Simulation summary

Within rVV10, hexagonal PbBeS<sub>2</sub> (space group P-6m2) is found to have a theoretical lowest direct band-gap energy E<sub>dir</sub> of 1.059 eV. orthorhombic Ga<sub>3</sub>P<sub>2</sub>As (space group Imm2) was studied in HSE06@PBE, where its theoretical E<sub>g</sub> equals 2.12 eV.